{"formula": "the reaction SiHCH3* → SiCH3* + H* on Si-terminated MnP-type RhSi(011) (axes b < a < c)", "xc": "harmonic transition-state theory on rev-vdW-DF2", "remark": "this method missed its lab check on barriers", "log10 of the rate constant of the forward reaction in s⁻¹ at 200 °C": 9.2, "log10 of the rate constant of the forward reaction in s⁻¹ at 300 °C": 9.8, "log10 of the rate constant of the forward reaction in s⁻¹ at 400 °C": 10.3, "lg(k_rev/s⁻¹) at 300 °C, site-normalised, unit coverages": 9.6}
{"formula": "reaction Al(acac)(CH3)* → Al(acac)* + CH3* on Mo(111)", "case": "acac: acetylacetonate", "xc": "harmonic transition-state theory on optB88-vdW//rev-vdW-DF2", "remark": "the same calculation in rev-vdW-DF2 missed its lab check on barriers", "log10 of the rate constant of the forward reaction in s⁻¹ at 200 °C": 6.3, "log10 of the rate constant of the forward reaction in s⁻¹ at 300 °C": 7.4, "log10 of the rate constant of the forward reaction in s⁻¹ at 400 °C": 8.2, "lg(k_rev/s⁻¹) at 300 °C, site-normalised, unit coverages": 8.4}
{"formula": "surface reaction chain-C6(ads) → 2 CCC(ads) on Ru(10-15)", "case": "chain-C6: a chain of bare carbon atoms", "xc": "harmonic transition-state theory on RPBE//rev-vdW-DF2", "log10 of the rate constant of the forward reaction in s⁻¹ at 200 °C": 2.7, "log10 of the rate constant of the forward reaction in s⁻¹ at 300 °C": 4.5, "log10 of the rate constant of the forward reaction in s⁻¹ at 400 °C": 5.8, "lg(k_rev/s⁻¹) at 300 °C, site-normalised, unit coverages": 3.0}
{"formula": "surface reaction Hf(NH2)Cl_ads → Hf(NH)Cl_ads + H_ads on HfN(100), Hf/N termination", "xc": "harmonic transition-state theory on RPBE//rev-vdW-DF2", "remark": "the program warned about an electronic state; the barrier may be too low, as DFT didn't follow the whole path", "log10 of the rate constant of the forward reaction in s⁻¹ at 200 °C": 5.5, "log10 of the rate constant of the forward reaction in s⁻¹ at 300 °C": 6.8, "log10 of the rate constant of the forward reaction in s⁻¹ at 400 °C": 7.7, "lg(k_rev/s⁻¹) at 300 °C, site-normalised, unit coverages": 1.5}
{"formula": "dissociation of adsorbed CH2CH2CH2C into adsorbed CHCH2CH2C and H on Ir(211)", "xc": "harmonic transition-state theory on optB88-vdW//rev-vdW-DF2", "remark": "the same calculation in rev-vdW-DF2 missed its lab check on barriers", "log10 of the rate constant of the forward reaction in s⁻¹ at 200 °C": 10.8, "log10 of the rate constant of the forward reaction in s⁻¹ at 300 °C": 11.2, "log10 of the rate constant of the forward reaction in s⁻¹ at 400 °C": 11.5, "lg(k_rev/s⁻¹) at 300 °C, site-normalised, unit coverages": 7.1}
{"formula": "surface reaction CH2NH2_ads → CH2NH_ads + H_ads on CoSi(100), Co/Si termination", "xc": "harmonic transition-state theory on r2SCAN+rVV10//rev-vdW-DF2", "remark": "the same calculation in rev-vdW-DF2 missed its lab check on barriers; the slab's lower magnetic state isn't used", "log10 of the rate constant of the forward reaction in s⁻¹ at 200 °C": 0.4, "log10 of the rate constant of the forward reaction in s⁻¹ at 300 °C": 2.7, "log10 of the rate constant of the forward reaction in s⁻¹ at 400 °C": 4.3, "lg(k_rev/s⁻¹) at 300 °C, site-normalised, unit coverages": 1.2}
{"formula": "dissociation of adsorbed C2H4 into adsorbed CH2CH and H on Mo/N-terminated β-Mo2N(001)", "xc": "harmonic transition-state theory on RPBE//rev-vdW-DF2", "log10 of the rate constant of the forward reaction in s⁻¹ at 200 °C": 7.8, "log10 of the rate constant of the forward reaction in s⁻¹ at 300 °C": 8.7, "log10 of the rate constant of the forward reaction in s⁻¹ at 400 °C": 9.3, "lg(k_rev/s⁻¹) at 300 °C, site-normalised, unit coverages": 7.8, "log10 of the reactive sticking coefficient at 300 °C": -3.4}
{"formula": "decomposition of adsorbed CCHCHCCHC to adsorbed CCHCHC and adsorbed CHC on the Rh(111) surface", "xc": "harmonic transition-state theory on RPBE//rev-vdW-DF2", "log10 of the rate constant of the forward reaction in s⁻¹ at 200 °C": -1.6, "log10 of the rate constant of the forward reaction in s⁻¹ at 300 °C": 1.1, "log10 of the rate constant of the forward reaction in s⁻¹ at 400 °C": 3.0, "lg(k_rev/s⁻¹) at 300 °C, site-normalised, unit coverages": 2.4}
{"formula": "elementary step Si2H6(ads) + F(ads) → SiH3SiH2(ads) + HF(ads) on the Si-terminated (10-12) surface of TaSi2", "xc": "harmonic transition-state theory on optB88-vdW//rev-vdW-DF2", "remark": "the same calculation in rev-vdW-DF2 missed its lab check on barriers; an adsorbate has partly split; a lower path, on which other bonds change too, may exist; a much lower path may exist", "log10 of the forward rate constant in site⁻¹ s⁻¹ at 200 °C and unit coverages": -7.1, "log10 of the forward rate constant in site⁻¹ s⁻¹ at 300 °C and unit coverages": -3.2, "log10 of the forward rate constant in site⁻¹ s⁻¹ at 400 °C and unit coverages": -0.5}
{"formula": "elementary step *Al(N(CH3)2)3Cl → *Al(N(CH3)2)3 + *Cl over the Al-terminated RuAl (100) facet", "xc": "harmonic transition-state theory on optB88-vdW//rev-vdW-DF2", "remark": "the same calculation in rev-vdW-DF2 missed its lab check on barriers", "log10 of the rate constant of the forward reaction in s⁻¹ at 200 °C": 3.6, "log10 of the rate constant of the forward reaction in s⁻¹ at 300 °C": 5.3, "log10 of the rate constant of the forward reaction in s⁻¹ at 400 °C": 6.5, "lg(k_rev/s⁻¹) at 300 °C, site-normalised, unit coverages": 4.4}
{"formula": "the reaction Rh(C2H4)F5* → RhF5* + C2H4* on Al/Rh-terminated RhAl(110)", "xc": "harmonic transition-state theory on r2SCAN+rVV10//rev-vdW-DF2", "remark": "the same calculation in rev-vdW-DF2 missed its lab check on barriers; only an estimate, as no saddle converged; further bonds break past the saddle", "log10 of the rate constant of the forward reaction in s⁻¹ at 200 °C": 3.7, "log10 of the rate constant of the forward reaction in s⁻¹ at 300 °C": 5.6, "log10 of the rate constant of the forward reaction in s⁻¹ at 400 °C": 6.9, "lg(k_rev/s⁻¹) at 300 °C, site-normalised, unit coverages": -8.3}
{"formula": "the reaction Si2Cl6* → 2 SiCl3* on Si-terminated NbSi2(10-12) precovered with 3.9 CH3O per nm²", "case": "1.53 nm² cell", "xc": "harmonic transition-state theory on rev-vdW-DF2", "remark": "this method missed its lab check on clean surfaces' barriers; the surface itself rearranges; the layer rearranges into a higher form than its reference, and a lower one may exist; an adsorbed state may be short-lived; only an estimate, as no saddle converged; may be too fast, as any rise to the separated fragments isn't counted", "log10 of the rate constant of the forward reaction in s⁻¹ at 200 °C": 4.3, "log10 of the rate constant of the forward reaction in s⁻¹ at 300 °C": 5.8, "log10 of the rate constant of the forward reaction in s⁻¹ at 400 °C": 6.9}
{"formula": "surface reaction CH3CHCH2_ads → CH3CHCH_ads + H_ads on Al3Sc(111), Al/Sc termination", "xc": "harmonic transition-state theory on rev-vdW-DF2", "remark": "this method missed its lab check on barriers", "log10 of the rate constant of the forward reaction in s⁻¹ at 200 °C": 5.1, "log10 of the rate constant of the forward reaction in s⁻¹ at 300 °C": 6.5, "log10 of the rate constant of the forward reaction in s⁻¹ at 400 °C": 7.5, "lg(k_rev/s⁻¹) at 300 °C, site-normalised, unit coverages": 5.0, "log10 of the reactive sticking coefficient at 300 °C": -3.8}
{"formula": "the reaction acac* → CH3CCHC(CH3)O* + O* on Al/Co-terminated CoAl(110)", "case": "acac: acetylacetonate", "xc": "harmonic transition-state theory on RPBE//rev-vdW-DF2", "log10 of the rate constant of the forward reaction in s⁻¹ at 200 °C": 7.9, "log10 of the rate constant of the forward reaction in s⁻¹ at 300 °C": 8.9, "log10 of the rate constant of the forward reaction in s⁻¹ at 400 °C": 9.5, "lg(k_rev/s⁻¹) at 300 °C, site-normalised, unit coverages": 6.2}
{"formula": "the reaction C2H4* → CH2CH* + H* on Si-terminated IrSi(011) (axes b < a < c)", "xc": "harmonic transition-state theory on r2SCAN+rVV10//rev-vdW-DF2", "remark": "the same calculation in rev-vdW-DF2 missed its lab check on barriers", "log10 of the rate constant of the forward reaction in s⁻¹ at 200 °C": 5.7, "log10 of the rate constant of the forward reaction in s⁻¹ at 300 °C": 6.9, "log10 of the rate constant of the forward reaction in s⁻¹ at 400 °C": 7.8, "lg(k_rev/s⁻¹) at 300 °C, site-normalised, unit coverages": 6.1, "log10 of the reactive sticking coefficient at 300 °C": 0.0}
{"formula": "the reaction CH3C* → CH3* + C* on N/Ti-terminated TiN(100)", "xc": "harmonic transition-state theory on RPBE//rev-vdW-DF2", "log10 of the rate constant of the forward reaction in s⁻¹ at 200 °C": -4.0, "log10 of the rate constant of the forward reaction in s⁻¹ at 300 °C": -1.0, "log10 of the rate constant of the forward reaction in s⁻¹ at 400 °C": 1.2, "lg(k_rev/s⁻¹) at 300 °C, site-normalised, unit coverages": 4.2}